DFT results

Within r²SCAN, Sr2GeO4 (space group Pna21) (remark: signs depend on the cell's orientation) is found to have an ionic contribution to the electro-optic coefficient r33 of 0.51 pm/V, an ionic contribution to the electro-optic coefficient r13 of -0.37 pm/V, an ionic contribution to the electro-optic coefficient r42 of -0.18 pm/V, an ionic contribution to the electro-optic coefficient r23 of -0.14 pm/V and an ionic contribution to the electro-optic coefficient r51 of 0.05 pm/V.
Within r²SCAN, orthorhombic Ba5Ga6O14 (space group No. 36) (remark: signs depend on the cell's orientation) is found to have an ionic contribution to the electro-optic coefficient r42 of 0.40 pm/V, an ionic contribution to the electro-optic coefficient r33 of -0.36 pm/V, an ionic contribution to the electro-optic coefficient r13 of -0.34 pm/V, an ionic contribution to the electro-optic coefficient r51 of -0.33 pm/V and an ionic contribution to the electro-optic coefficient r23 of -0.13 pm/V.
Ca2AsPO7 (space group Cm) was studied in r²SCAN (remark: signs depend on the cell's orientation), where its ionic contribution to the electro-optic coefficient r31 equals 0.90 pm/V, its ionic contribution to the electro-optic coefficient r62 equals 0.77 pm/V, its ionic contribution to the electro-optic coefficient r21 equals 0.68 pm/V, its ionic contribution to the electro-optic coefficient r23 equals -0.67 pm/V, its ionic contribution to the electro-optic coefficient r53 equals 0.39 pm/V and its ionic contribution to the electro-optic coefficient r11 equals 1.00 pm/V.
orthorhombic CdSiN2 (space group No. 33) was studied in r²SCAN (remark: signs depend on the cell's orientation), where its ionic contribution to the electro-optic coefficient r13 equals -0.44 pm/V, its ionic contribution to the electro-optic coefficient r42 equals -0.15 pm/V, its ionic contribution to the electro-optic coefficient r33 equals 0.39 pm/V, its ionic contribution to the electro-optic coefficient r51 equals -0.19 pm/V and its ionic contribution to the electro-optic coefficient r23 equals -0.43 pm/V.
Sr2P6O17 (space group P21) was studied in r²SCAN (remark: signs depend on the cell's orientation), where its ionic contribution to the electro-optic coefficient r22 equals 1.40 pm/V, its ionic contribution to the electro-optic coefficient r32 equals 0.52 pm/V, its ionic contribution to the electro-optic coefficient r61 equals -0.16 pm/V, its ionic contribution to the electro-optic coefficient r63 equals 0.12 pm/V, its ionic contribution to the electro-optic coefficient r41 equals 0.09 pm/V and its ionic contribution to the electro-optic coefficient r12 equals -0.05 pm/V.
rhombohedral ordered Mg0.5Cd0.5Te (space group No. 160) was studied in r2SCAN and r2SCAN+rVV10 (remark: signs depend on the cell's orientation), where its ionic contribution to the electro-optic coefficient r33 equals 0.14 pm/V, its ionic contribution to the electro-optic coefficient r22 equals -0.40 pm/V, its ionic contribution to the electro-optic coefficient r13 equals -0.43 pm/V and its ionic contribution to the electro-optic coefficient r51 equals -0.36 pm/V.
Within r²SCAN, tetragonal BeSiP2 (space group No. 122) (remark: signs depend on the cell's orientation) is found to have an ionic contribution to the electro-optic coefficient r63 of 0.24 pm/V and an ionic contribution to the electro-optic coefficient r41 of 0.27 pm/V.
Sr2Ca2SbAsO (space group I4mm) was studied in r2SCAN and r2SCAN+rVV10 (remark: signs depend on the cell's orientation), where its ionic contribution to the electro-optic coefficient r13 equals 1.96 pm/V, its ionic contribution to the electro-optic coefficient r33 equals 0.00 pm/V and its ionic contribution to the electro-optic coefficient r51 equals -0.20 pm/V.
Zn2WMoN4 (space group P-6m2) was studied in r²SCAN (remark: signs depend on the cell's orientation), where its ionic contribution to the electro-optic coefficient r22 equals -0.02 pm/V.
cubic RhSbSe (space group No. 198) was studied in r²SCAN (remark: signs depend on the cell's orientation), where its ionic contribution to the electro-optic coefficient r41 equals 0.22 pm/V.
Within r²SCAN, tetragonal ScHfTaO6 (space group No. 102) (remark: signs depend on the cell's orientation) is found to have an ionic contribution to the electro-optic coefficient r51 of -0.67 pm/V, an ionic contribution to the electro-optic coefficient r13 of -0.52 pm/V and an ionic contribution to the electro-optic coefficient r33 of -0.22 pm/V.
tetragonal Cu2BeGeS4 (space group No. 121) was studied in r²SCAN (remark: signs depend on the cell's orientation), where its ionic contribution to the electro-optic coefficient r41 equals -0.31 pm/V and its ionic contribution to the electro-optic coefficient r63 equals 0.03 pm/V.
Within r2SCAN and r2SCAN+rVV10, orthorhombic K3SbS4 (remark: signs depend on the cell's orientation) is found to have an ionic contribution to the electro-optic coefficient r13 of -0.49 pm/V, an ionic contribution to the electro-optic coefficient r51 of 0.16 pm/V, an ionic contribution to the electro-optic coefficient r42 of -0.24 pm/V, an ionic contribution to the electro-optic coefficient r23 of -1.14 pm/V and an ionic contribution to the electro-optic coefficient r33 of -0.27 pm/V.
Within r²SCAN, monoclinic RhSi3P3 (space group No. 4) (remark: signs depend on the cell's orientation) is found to have an ionic contribution to the electro-optic coefficient r22 of -0.05 pm/V, an ionic contribution to the electro-optic coefficient r41 of -0.07 pm/V, an ionic contribution to the electro-optic coefficient r63 of 0.00 pm/V, an ionic contribution to the electro-optic coefficient r52 of 0.00 pm/V, an ionic contribution to the electro-optic coefficient r12 of 0.06 pm/V and an ionic contribution to the electro-optic coefficient r32 of 0.03 pm/V.
hexagonal W3Se2S4 (space group No. 187) was studied in r2SCAN and r2SCAN+rVV10 (remark: signs depend on the cell's orientation), where its ionic contribution to the electro-optic coefficient r22 equals 0.00 pm/V.
Within r²SCAN, CuBe2GaSe4 (space group I-42m) (remark: signs depend on the cell's orientation) is found to have an ionic contribution to the electro-optic coefficient r63 of -0.13 pm/V and an ionic contribution to the electro-optic coefficient r41 of -0.07 pm/V.
Within r²SCAN, orthorhombic Pb3ZrTi2O9 (space group No. 25) (remark: signs depend on the cell's orientation) is found to have an ionic contribution to the electro-optic coefficient r51 of -33.1 pm/V, an ionic contribution to the electro-optic coefficient r42 of -19.7 pm/V, an ionic contribution to the electro-optic coefficient r13 of -5.55 pm/V, an ionic contribution to the electro-optic coefficient r23 of -5.58 pm/V and an ionic contribution to the electro-optic coefficient r33 of -3.70 pm/V.
LiInS2 (space group Pna21) was studied in r²SCAN (remark: signs depend on the cell's orientation), where its ionic contribution to the electro-optic coefficient r33 equals 0.21 pm/V, its ionic contribution to the electro-optic coefficient r23 equals 0.26 pm/V, its ionic contribution to the electro-optic coefficient r51 equals 0.11 pm/V, its ionic contribution to the electro-optic coefficient r13 equals -0.07 pm/V and its ionic contribution to the electro-optic coefficient r42 equals -0.04 pm/V.
orthorhombic ordered ZrSe1.5S0.5 (space group No. 31) was studied in r2SCAN and r2SCAN+rVV10 (remark: signs depend on the cell's orientation), where its ionic contribution to the electro-optic coefficient r42 equals 2.98 pm/V, its ionic contribution to the electro-optic coefficient r33 equals 0.14 pm/V, its ionic contribution to the electro-optic coefficient r51 equals 2.63 pm/V, its ionic contribution to the electro-optic coefficient r23 equals -0.41 pm/V and its ionic contribution to the electro-optic coefficient r13 equals -0.31 pm/V.
hexagonal W2MoSe2S4 (space group No. 187) was studied in r2SCAN and r2SCAN+rVV10 (remark: signs depend on the cell's orientation), where its ionic contribution to the electro-optic coefficient r22 equals -0.01 pm/V.
K2CaZr(C2O4)4·8H2O (space group I-4) was studied in r2SCAN and r2SCAN+rVV10 (remark: signs depend on the cell's orientation), where its ionic contribution to the electro-optic coefficient r13 equals -0.27 pm/V, its ionic contribution to the electro-optic coefficient r51 equals -0.23 pm/V, its ionic contribution to the electro-optic coefficient r41 equals 0.01 pm/V and its ionic contribution to the electro-optic coefficient r63 equals 0.02 pm/V.
Within r²SCAN, monoclinic Ca4TbO(BO3)3 (space group No. 8) (remark: signs depend on the cell's orientation) is found to have an ionic contribution to the electro-optic coefficient r62 of -0.67 pm/V, an ionic contribution to the electro-optic coefficient r42 of -0.58 pm/V, an ionic contribution to the electro-optic coefficient r33 of 0.76 pm/V, an ionic contribution to the electro-optic coefficient r21 of -0.26 pm/V, an ionic contribution to the electro-optic coefficient r31 of 0.61 pm/V and an ionic contribution to the electro-optic coefficient r11 of 0.68 pm/V.
Within r2SCAN and r2SCAN+rVV10, monoclinic Ga2Te2Se (space group No. 9) (remark: signs depend on the cell's orientation) is found to have an ionic contribution to the electro-optic coefficient r33 of 0.92 pm/V, an ionic contribution to the electro-optic coefficient r11 of 1.60 pm/V, an ionic contribution to the electro-optic coefficient r13 of -1.65 pm/V, an ionic contribution to the electro-optic coefficient r51 of -0.53 pm/V, an ionic contribution to the electro-optic coefficient r53 of 0.51 pm/V and an ionic contribution to the electro-optic coefficient r31 of 0.11 pm/V.
Within r²SCAN, orthorhombic InGa2N3 (space group No. 36) (remark: signs depend on the cell's orientation) is found to have an ionic contribution to the electro-optic coefficient r33 of -1.36 pm/V, an ionic contribution to the electro-optic coefficient r13 of 0.85 pm/V, an ionic contribution to the electro-optic coefficient r23 of 0.85 pm/V, an ionic contribution to the electro-optic coefficient r51 of 0.48 pm/V and an ionic contribution to the electro-optic coefficient r42 of 0.48 pm/V.